First-principles data

Fe$_5$Co$_3$Ni$_2$ (Cmmm, #65) | r2SCAN meta-GGA | DOS at the Fermi level: 0.863 states/eV per atom | spin polarisation in the vicinity of the Fermi level: -71.45 % | largest atomic spin magnetic moment: 3.099 μB
TaSiC$_2$ (P3m1, #156) | MACE-MPA-0 (machine-learned potential) | ΔE$_f$: -0.06 eV/atom
ordered MoS$_{1.5}$Te$_{0.5}$, two-dimensional structure, in-plane ε$_{xx}$ = ε$_{yy}$ = -3% | DFT (PBEsol) | E$_{vac}$ − E$_{VBM}$: 4.97 eV
PdCoB$_2$ (I$\bar{4}$m2, #119) | PET-OMat-S (machine-learned potential) | average volume per atom: 9.2 A^3/atom
ordered Sn$_{0.5}$Ge$_{0.5}$O$_2$ (Cmmm, #65) | DFT (PBEsol) | Hill-averaged shear modulus G$_H$: 106.9 GPa | E$_{VRH}$: 275.4 GPa
RuCoAl2 (P21), +3% biaxial strain in the (100) plane, other dimensions held | DFT (PBEsol) | electronic density of states near the Fermi level (within about 0.2 eV): 0.854 states/eV per atom
ordered In$_2$S$_{1.5}$Se$_{1.5}$ (P2/m, #10), (001) in-plane biaxial strain of +3% | r²SCAN+D3(BJ) | d$_{max}$ from In to its first coordination shell: 2.958 Å | strain component in the direction normal to (001): -2.380 %
BaSrTi$_2$O$_6$ (P4mm, #99), (001) in-plane biaxial strain of -1.5% | CHGNet 0.3.0 (machine-learned potential) | average volume per atom: 12.8 A^3/atom